amorphous HfO₂ with 6.7 OH/nm², reaction O-[C3H9Si]* + Hf(NMe2)4 → O-Hf(NMe2)3* + [C3H9Si]NMe2 (Hf(NMe2)4 = tetrakis(dimethylamido)hafnium) at a full inhibitor layer of (diethylamino)trimethylsilane (bound by SiMe3(NEt2) + H* → SiC3H9* + C4H11N; 2.5 per nm²), less one molecule per cell,, lateral cell area 1.19 nm², under 10 Pa of gas by transition-state theory on optB88-vdW//r2SCAN+rVV10 (remark: not checked against measurements; an unconfirmed saddle; one patch of a glass that a learned potential made; other bonds change too; with estimated vibrations) -> log10 of the net rate per site in s⁻¹ at 150 °C, ignoring competing reactions -11.7, log10 of the net rate per site in s⁻¹ at 250 °C, ignoring competing reactions -10.8, log10 of the net rate per site in s⁻¹ at 350 °C, ignoring competing reactions -10.3
W native oxide, modeled as a-WO₃ with 4.1 OH/nm², reaction O-H* + Ru(cymene)(chd) → O-Ru(chd)(cymene·H)* (Ru(cymene)(chd) = (1,3-cyclohexadiene)(p-cymene)ruthenium), lateral cell area 1.46 nm², under 10 Pa of gas by transition-state theory on r2SCAN+rVV10 (remark: this method missed its lab check on sticking probabilities; a lower path may exist; an electron probably moves on adsorption; one patch of a glass that a learned potential made; the adsorbed molecule is an ion; the product can fall back, so it assumes a further step that takes 1 s) -> log10 of the net rate per site in s⁻¹ at 150 °C, ignoring competing reactions -9.6, log10 of the net rate per site in s⁻¹ at 250 °C, ignoring competing reactions -8.0, log10 of the net rate per site in s⁻¹ at 350 °C, ignoring competing reactions -7.0, log10 of the net rate per site in s⁻¹ at 450 °C, ignoring competing reactions -7.6